When W(CO)₆ on GaN(0001) with 75% of top Ga sites capped by OH and 25% by H₂O (adsorbed as the whole molecule, 0.95 per square nanometre) is calculated with r²SCAN+rVV10 (remark: the slab has an unscreened polarization field; the surface is metastable, as it has a lower form), the shortest adsorbate-surface O(ads)···H(surf) contact (non-bonded) is 2.44 angstrom.